DFT results

At the r2SCAN level, a boron atom occupying a silicon lattice site complexed with a carbon-on-silicon antisite defect in 4H-silicon carbide (4H polytype, charge 0, C1 symmetry) (remark: further local modes may be missing) shows a shortest C–C bond length at the defect of 1.572 Å, an average B–C bond length over 3 bonds to the defect B of 1.644 Å and a net μ_spin of 1 μB.
According to r2SCAN, a silicon substitutional complexed with a carbon self-interstitial in carbon (C) (space group Fd-3m) (charge +1, C1 but nearly Cs symmetry) has a shortest C–C bond length at the defect of 1.296 Å and a net μ_spin of 1 μB.